| compound | space group | theory | density of electronic states g(E) within roughly 0.2 eV on either side of the Fermi level [states/eV per atom] |
|---|---|---|---|
| Nb₂RhCu₃Al₂ | #156 | r²SCAN+SOC | 0.439 |